Calculated properties

At the r2SCAN+rVV10 level, monoclinic (P21/c) Hf0.5Zr0.5O2 with Pr on 18.8% of the cation sites and compensating vacancies on 4.69% of the O sites (stress-free, one quasi-random Hf13Zr13Pr6O61 cell) (remark: the monoclinic phase is strongly distorted) shows a mean Pr charge state from Bader partitioning, positive for electron loss of 2.22 e, a mean Hf charge state from Bader partitioning, positive for electron loss of 2.71 e, a mean Zr charge state from Bader partitioning, positive for electron loss of 2.66 e and a mean O charge state from Bader partitioning, positive for electron loss of -1.36 e.